Calculated properties

* Cs5CoSeO2 (P4/mmm): PBEsol formation enthalpy -1.07 eV atom⁻¹
* InSeBr (P21/m): r²SCAN+D3(BJ) volume per atom 28.4 Å³ per atom
* rhombohedral BiP (R-3m, No. 166), at 0.5 GPa: PBEsol volume per atom 24.9 Å³ per atom
* Zr3FeSe6 (R-3): PBEsol magnetic moment per atom 0.27 μB/atom
* monoclinic AuAsSe (P2_1/m, No. 11), at 4.5 GPa: PBEsol volume per atom 19.1 Å³ per atom
* tetragonal In3AuP2Te2 (P-4m2, No. 115): PBEsol bulk modulus 58 GPa
* monoclinic WLa4As2Te (P2/m, No. 10): PET-MAD-S 1.6 (machine-learned potential) bulk modulus 53 GPa
* Zr4Li (C2/m): PBEsol formation enthalpy 0.12 eV atom⁻¹
* orthorhombic CO2 (Pbcn, No. 60), -0.75% biaxial strain in the (100) plane: r²SCAN+D3(BJ) reciprocal of the direction-averaged inverse hole effective mass 3.061 m0, strain energy 0.098 meV atom⁻¹, mean biaxial stress (tension positive) -0.145 GPa
* rhombohedral Co2Se3 (R-3, No. 148): PBEsol density ρ 7.335 g/cm³, mean nearest-neighbor separation 2.344 Å, unit-cell edge length a 6.091 Å, lattice constant c 15.00 Å, mean distance d_avg of the 6 nearest atoms from the Co site 2.371 Å
* tetragonal NpAsS (P4/nmm, No. 129), +1.5% biaxial strain in the (001) plane, other dimensions held: PBEsol magnetic moment per atom 1.21 μB/atom
* cubic Rh3Ti5 (Im-3m, No. 229): WC DOS within ~0.2 eV of EF 1.124 states/eV per atom
* triclinic Pb2CaO5 (P-1, No. 2): r2SCAN (remark: doubtful) reciprocal of the direction-averaged inverse hole effective mass 1.805 m0
* Au3Pd7 (C2/m): HISS DOS within ~0.2 eV of EF 0.519 states/eV per atom
* Co7Ag (P-6m2), +2.4% uniaxial strain along [11-20]: PBEsol magnetic moment per atom 1.42 μB/atom
* trigonal Zr6C (P-31m, No. 162): RPA@r²SCAN (remark: doubtful: it includes the strain energy of another functional's geometry) formation enthalpy -0.24 eV atom⁻¹
* TiRh7 (Fm-3m), -1% biaxial strain in the (110) plane: WC calculated bandgap 0.00 eV
* hexagonal YSe (P6_3mc, No. 186): LDA formation enthalpy -1.33 eV atom⁻¹
* Fe3Pt2Ni (P3m1): OFR2 calculated bandgap 0.00 eV
* tetragonal Au2MgF8 (I422, No. 97): HSE06 density ρ 6.299 g/cm³, unit-cell edge length a 5.484 Å, lattice constant c 9.999 Å
* tetragonal TaPb2O4 (I4/mmm, No. 139): rSCAN DOS within ~0.2 eV of EF 0.391 states/eV per atom
* rhombohedral Rb3SbF6 (R3, No. 146): HSE06 calculated bandgap 5.71 eV
* monoclinic Cu2AgAsSO3 (Cm, No. 8): r2SCAN formation enthalpy -0.65 eV atom⁻¹
* tetragonal PbSr4S5 (I4/m, No. 87): TPSS (remark: doubtful: it includes the strain energy of another functional's geometry) formation enthalpy -1.92 eV atom⁻¹